Simulation summary

When LiAuS (Cmme) is calculated with HSE06 with spin-orbit coupling, the theoretical bandgap energy is 1.88 eV.

We ran r2SCAN meta-GGA on tetragonal InNi2Y2 (P4/mbm) and found that its enthalpy of formation is -0.50 eV atom⁻¹.

We ran r2SCAN meta-GGA on orthorhombic GaLaOS2 (Pbcm) and found that its total magnetic moment per atom is 0.00 μ_B/atom.

When triclinic Fe2N4Na3 (P-1) is calculated with r2SCAN meta-GGA, the shear modulus μ is 29 GPa and the Young modulus is 74 GPa.